Simulation summary

r2SCAN predicts that Ca$_5$Zn$_4$In [P4/mmm] has an imaginary part of the interband dielectric function at 0.5 eV of 37, an imaginary part of the interband dielectric function at 0.75 eV of 12, an imaginary part of the interband dielectric function at 1 eV of 7.4, an imaginary part of the interband dielectric function at 1.25 eV of 5.3, an imaginary part of the interband dielectric function at 1.5 eV of 6.1 and an imaginary part of the interband dielectric function at 2 eV of 10. r2SCAN predicts that Co$_3$Ge [Cmcm] has an imaginary part of the interband dielectric function at 3 eV of 12 and an imaginary part of the interband dielectric function at 5 eV of 8.1. r2SCAN predicts that Pd$_6$ZnSi [I4/mmm] has an imaginary part of the interband dielectric function at 0.5 eV of 47, an imaginary part of the interband dielectric function at 0.75 eV of 29, an imaginary part of the interband dielectric function at 1 eV of 26, an imaginary part of the interband dielectric function at 1.25 eV of 20, an imaginary part of the interband dielectric function at 1.5 eV of 18 and an imaginary part of the interband dielectric function at 2 eV of 15. r2SCAN predicts that MgAu2Al2 [Pmmn] has an imaginary part of the interband dielectric function at 0.5 eV of 31, an imaginary part of the interband dielectric function at 0.75 eV of 31, an imaginary part of the interband dielectric function at 1 eV of 23, an imaginary part of the interband dielectric function at 1.25 eV of 19, an imaginary part of the interband dielectric function at 1.5 eV of 18 and an imaginary part of the interband dielectric function at 2 eV of 18. r2SCAN gives SrTi$_2$Ir$_2$ [I4/mmm] an imaginary part of the interband dielectric function at 0.5 eV of 50, an imaginary part of the interband dielectric function at 0.75 eV of 25, an imaginary part of the interband dielectric function at 1 eV of 18, an imaginary part of the interband dielectric function at 1.25 eV of 17, an imaginary part of the interband dielectric function at 1.5 eV of 17 and an imaginary part of the interband dielectric function at 2 eV of 16. r2SCAN+rVV10 predicts that Y$_2$ZnTe [R$\bar{3}$m] has an imaginary part of the interband dielectric function at 0.5 eV of 38, an imaginary part of the interband dielectric function at 0.75 eV of 19, an imaginary part of the interband dielectric function at 1 eV of 16, an imaginary part of the interband dielectric function at 1.25 eV of 10, an imaginary part of the interband dielectric function at 1.5 eV of 12 and an imaginary part of the interband dielectric function at 2 eV of 8.3. r2SCAN predicts that YMgAl$_4$ [P$\bar{3}$m1] has an imaginary part of the interband dielectric function at 3 eV of 19 and an imaginary part of the interband dielectric function at 5 eV of 4.1. r2SCAN gives Sc$_4$Zn$_3$Al [R$\bar{3}$m] an imaginary part of the interband dielectric function at 3 eV of 13 and an imaginary part of the interband dielectric function at 5 eV of 7.6.